Simulation summary

Ni2AlAs (Pmc21, #26), under biaxial strain of +2% in the (100) plane by DFT (PBE) -> density of states within about 0.2 eV of the Fermi energy 0.370 states/eV per atom
Li2AgF4 (Cmmm) by DFT (PBEsol) (remark: doubtful: the average over energy may be far from the value at the Fermi level itself, and can even change the other way) -> density of states within about 0.2 eV of the Fermi energy 0.679 states/eV per atom
Sc3LaN (Pm-3m) by DFT (PBE) -> density of states within about 0.2 eV of the Fermi energy 1.244 states/eV per atom
Si2C3 (R3m, #160), pressure: 6 GPa by r2SCAN meta-GGA -> density of states within about 0.2 eV of the Fermi energy 0.051 states/eV per atom
tetrataenite (NiFe) by DFT (PBE) -> density of states within about 0.2 eV of the Fermi energy 0.623 states/eV per atom, average Fermi velocity 4.678 10⁵ m/s, degree of spin polarisation around EF -29.17 %, largest single-site spin moment (m_max) 2.540 Bohr magnetons; vs observed: Fe0.5Ni0.5 (alloy, Fm-3m): ordered moment = 2.6 μB (for Fe, neutron diffraction and magnetometry)
SrPtAs (P63/mmc), -2.4% uniaxial strain along [1-100] by r2SCAN meta-GGA -> density of states within about 0.2 eV of the Fermi energy 0.549 states/eV per atom, elastic strain energy 4.400 meV per atom, uniaxial tensile stress (negative in compression) -2.614 GPa
RuPdTiSi6 (P3m1) by RPBE -> density of states within about 0.2 eV of the Fermi energy 0.482 states/eV per atom
CuGaS2 (P4/mmm) by DFT-LDA -> density of states within about 0.2 eV of the Fermi energy 0.355 states/eV per atom, average Fermi velocity 7.297 10⁵ m/s
VNbS4 (P-6m2, #187) by DFT (PBE) -> density of states within about 0.2 eV of the Fermi energy 0.599 states/eV per atom, degree of spin polarisation around EF -14.14 %, largest single-site spin moment (m_max) 0.874 Bohr magnetons
Ta4TiS10, sheet by r²SCAN+SOC -> density of states within about 0.2 eV of the Fermi energy 0.578 states/eV per atom
HfNb2TaC4 (R3m, #160), with the lattice vectors of HfNb2VC4 by DFT-LDA -> density of states within about 0.2 eV of the Fermi energy 0.293 states/eV per atom
alpha-NiS (P63/mmc, #194) by DFT (PBEsol) -> density of states within about 0.2 eV of the Fermi energy 0.645 states/eV per atom, average Fermi velocity 3.575 10⁵ m/s